DFT (LDA) run on Cr2WMoSi8 (P-1) (remark: doubtful: it includes the strain energy of another functional's geometry) finished: heat of formation = -0.5 eV per atom
DFT-PBEsol run on BiSb3Te6, sheet finished: heat of formation = -0.1 eV per atom
optB88-vdW run on Sn2Cu3Ag3 (Pm) (remark: doubtful: it includes the strain energy of another functional's geometry) finished: heat of formation = 0.1 eV per atom
r2SCAN+D3(BJ) run on PtHfS2Se2 (Pm), free-standing 2D crystal, 1-layer slab finished: heat of formation = -0.9 eV per atom
DFT-PBEsol run on MoTa2C3 (C2/m) finished: heat of formation = -0.4 eV per atom
PBEsol+D3(BJ) run on indium monotelluride (R3m) finished: heat of formation = -0.2 eV per atom; vs experiment: InTe (I4/mcm): formation enthalpy -17.2 kcal/mol (298 K)
DFT-PBE run on GaAlNi8La2 (P-6m2) (remark: doubtful: it includes the strain energy of another functional's geometry) finished: heat of formation = -0.4 eV per atom
PBE+D3(BJ) run on ordered In0.5Ga0.5S (R3m) finished: heat of formation = -0.6 eV per atom